tetragonal GaPdLaN (P4/nmm, tetragonal), neutral missing La atom, 32 atoms per supercell, pure elements as reference; TM (remark: doubtful: it includes the strain energy of another functional's geometry); defect formation enthalpy ΔHf: 4.81 eV
monoclinic CoRuMg2Sb2 (C2/c, monoclinic), neutral Mg-on-Co antisite defect, 24 atoms per supercell, pure elements as reference; PBEsol; defect formation enthalpy ΔHf: 0.51 eV
TiCu6Al6 (C2/m), neutral Cu vacancy (site 1 of 2), 26-atom cell, from the pure elements; PBEsol; defect formation enthalpy ΔHf: 1.25 eV
tetragonal YAsTe (P4/nmm, tetragonal), neutral As-on-Te antisite defect, 48 atoms per supercell, pure elements as reference; PET-OMat-S (machine-learned potential) (remark: doubtful: the cells may differ in a second way, such as a distortion that only some of them made, so their differences needn't come from the stated change); defect formation enthalpy ΔHf: 0.99 eV
monoclinic CuAu5Ca6 (C2/m, monoclinic), neutral Cu-on-Au antisite defect (site 3 of 3), 36 atoms per supercell, pure elements as reference; r²SCAN+SOC (remark: doubtful: it includes the strain energy of another functional's geometry); defect formation enthalpy ΔHf: 1.62 eV
cubic AgKFr2F6 (Fm-3m, cubic), neutral missing Fr atom, 30 atoms per supercell, pure elements as reference; PBEsol; defect formation enthalpy ΔHf: 4.66 eV
Co4PdSe8 (I-4m2), neutral Se vacancy (4-fold site), 26-atom cell, from the pure elements; MACE-MPA-0 (machine-learned potential); defect formation enthalpy ΔHf: 1.95 eV
rhombohedral Ti2SbTe2 (R-3m, rhombohedral), neutral missing Te atom, 35 atoms per supercell, pure elements as reference; PET-OMAD-S (machine-learned potential) (remark: doubtful: it includes the strain energy of another functional's geometry); defect formation enthalpy ΔHf: 2.32 eV
trigonal GaIn7Se5S3 (P3m1, trigonal), neutral missing Se atom (site 2 of 5), 48 atoms per supercell, pure elements as reference; r²SCAN+rVV10; defect formation enthalpy ΔHf: 2.36 eV
Zr3Cr8Al (P3m1), neutral Al-on-Cr antisite (site 1 of 4), 36-atom cell, from the pure elements; HSE06 (remark: doubtful: it includes the strain energy of another functional's geometry); defect formation enthalpy ΔHf: -1.87 eV
monoclinic Ti11Sb5 (C2, monoclinic), neutral Ti-on-Sb antisite defect (site 2 of 2), 32-atom host supercell, Sb-rich regime; GAM (remark: doubtful: it includes the strain energy of another functional's geometry); defect formation enthalpy ΔHf: 2.23 eV
trigonal MoW4TaN6 (P3m1, trigonal), neutral missing Ta atom, 48 atoms per supercell, pure elements as reference; PBEsol (remark: doubtful: a reported test of magnetic order or of stability may not show what is said of it); defect formation enthalpy ΔHf: 0.05 eV
tetragonal Pt12ScMg3 (P4/mmm, tetragonal), neutral missing Pt atom (site 3 of 5), 32 atoms per supercell, pure elements as reference; r2SCAN; defect formation enthalpy ΔHf: 1.87 eV
tetragonal Ru2YbGe2 (I4/mmm, tetragonal), neutral missing Ge atom, 25 atoms per supercell, pure elements as reference; PET-OMat-S (machine-learned potential); defect formation enthalpy ΔHf: 3.20 eV
rhombohedral AlCr3Nb2 (R-3m, rhombohedral), neutral Al-on-Cr antisite defect, 24 atoms per supercell, pure elements as reference; HSE06 (remark: doubtful: it includes the strain energy of another functional's geometry); defect formation enthalpy ΔHf: -1.04 eV
orthorhombic ZnCdS2 (Pmm2, orthorhombic), neutral missing Cd atom (site 1 of 2), 24 atoms per supercell, pure elements as reference; PBEsol (remark: doubtful); defect formation enthalpy ΔHf: 3.74 eV